{"formula": "trigonal Ir₃Rh₅Co₈", "sg": "P3m1", "case": "Cu_Co (site 8 of 8), dopant: Cu, 4.17%", "xc": "DFT-r2SCAN", "a-axis length [Å]": 2.643, "cell length c [Å]": 33.44, "doped-site bond distance d_avg, averaged over the 12 nearest neighbours [Å]": 2.588, "relative variation of the volume per atom [%]": 0.092}
{"formula": "(010)-oriented monoclinic Ca₂AlGeAs surface", "sg": "P2₁/m", "case": "8.5 Å slab", "xc": "r2SCAN+rVV10", "valence band maximum below the vacuum level [eV]": 3.72}
{"formula": "Cu2TeBr6", "sg": "R-3", "case": "sheet, 2 layers", "xc": "HISS", "valence band maximum below the vacuum level [eV]": 7.10}
{"formula": "(010)-oriented double perovskite La₂ZnTiO₆ surface", "case": "5.6 Å slab", "xc": "BEEF-vdW", "valence band maximum below the vacuum level [eV]": 5.51}
{"formula": "Ag4SiO4", "sg": "P42/n", "case": "Cr substituting for Si, 1 in 4", "xc": "DFT-PBEsol", "net spin magnetisation per cell [Bohr magnetons]": 2, "largest local magnetic moment (spin contribution) [Bohr magnetons]": 1.232}
{"formula": "hexagonal CaPt₃B", "sg": "P6̄m2", "case": "Oᵢ⁰, 30-atom host supercell", "xc": "DFT-PBEsol", "DOS near EF (about ±0.4 eV) [states/eV per atom]": 0.281}
{"formula": "(110)-oriented tetragonal Fe₅Co₂Pt₂Ni surface", "sg": "P4mm", "case": "5.7 Å slab", "xc": "MACE-MPA-0 (machine-learned potential)", "surface energy [J m⁻²]": 2.12}
{"formula": "YGaAl2", "sg": "P4/mmm", "xc": "DFT-HSE06", "DOS near EF (about ±0.4 eV) [states/eV per atom]": 0.299}
{"formula": "orthorhombic ZrVCo", "sg": "Imma", "xc": "DFT-PBEsol", "remark": "doubtful: the cell and its end members may not have kept one structure", "energy of mixing ΔE_mix (reference states: V₂Co and Zr₂Co, both in space group I4/mcm) [meV atom⁻¹]": -66.74}
{"formula": "trigonal ZnHfN₂", "sg": "P3m1", "case": "Si_N (6-fold site), substituted fraction x = 1/18", "xc": "DFT (LDA)", "remark": "doubtful: it includes the strain energy of another functional's geometry", "ΔE_sub [eV]": 5.43}
{"formula": "(100)-oriented monoclinic In₆P₅As surface", "sg": "C2", "case": "18.8 Å slab", "xc": "DFT (LDA)", "valence band maximum below the vacuum level [eV]": 5.25}
{"formula": "YGaI4", "sg": "C2/m", "case": "sheet, 3 layers", "xc": "r2SCAN+rVV10", "mh* (harmonic average over directions) [m_0]": 0.491}
{"formula": "(100)-oriented monoclinic Ag₄ZnIn₂ surface", "sg": "C2/m", "case": "11.6 Å slab", "xc": "BEEF-vdW", "remark": "doubtful", "DOS near EF (about ±0.2 eV) [states/eV per atom]": 0.425}
{"formula": "In5N4P", "sg": "R3m", "case": "(11-20) surface, 3.6 Å film", "xc": "DFT-HSE06", "calculated smallest direct gap [eV]": 2.207}
{"formula": "(010)-oriented alpha-RuP₄ surface", "sg": "P2₁/c", "case": "4.7 Å slab", "xc": "DFT-HSE06", "calculated band gap [eV]": 0.98, "experimental value": "bulk RuP4 (r, CdP4 type, P21/c): band gap 0.38 eV (powder, 300 to 500 K, thermal gap, twice the resistivity activation energy, resistivity vs temperature)"}
{"formula": "monoclinic ordered Sn₀.₃Ge₀.₆Si₀.₁", "sg": "Cm", "xc": "DFT-r2SCAN", "DOS near EF (about ±0.4 eV) [states/eV per atom]": 0.032}